First-principles data

Within hybrid DFT (HSE06), a Zr-on-Y substitution paired with a F-on-O substitution in cubic O3Y2 (charge state -1, total spin 1/2, Y site with CN = 6 (avg. Y–O 2.28 Å), point group ≈ C1) is found to have a total fluorine spin population of 0.00 electrons, a total oxygen spin population of 0.37 electrons, a total yttrium spin population of 0.62 electrons and a total zirconium spin population of 0.00 electrons.